{"formula": "α-AlF3(01-12) at its fivefold site", "case": "ligand transfer F* + Zn(C2H5)2 → C2H5* + ZnF(C2H5), which hands C2H5 to a top Al atom (originally bonded to 5 F), 1.92 nm² cell", "xc": "r2SCAN+rVV10", "atomic charge of the reacting Al atom at the transition state from Bader analysis [e]": 2.60, "atomic charge of the reacting F atom at the transition state from Bader analysis [e]": -0.86, "atomic charge of the reacting Zn atom at the transition state from Bader analysis [e]": 1.04, "atomic charge of the reacting C atom at the transition state from Bader analysis [e]": -0.62}
{"formula": "hydroxylated monoclinic ZrO2(001), with 7.5 bridging OH per nm²", "case": "reaction O-AlMeCl* + H2O → O-AlCl(OH)* + CH4 (co-reactant's ligand exchange; following O-H* + AlMe2Cl → O-AlMeCl* + CH4; the grafted Al is bonded to two O and one OH of the surface), 1.07 nm² cell", "xc": "r2SCAN+rVV10", "remark": "charges from the smooth valence density", "AIM charge of the reacting Al atom in the transition structure [e]": 2.48, "AIM charge of the reacting C atom in the transition structure [e]": -0.60, "AIM charge of the reacting O atom in the transition structure [e]": -1.35, "AIM charge of the reacting H atom in the transition structure [e]": 0.50}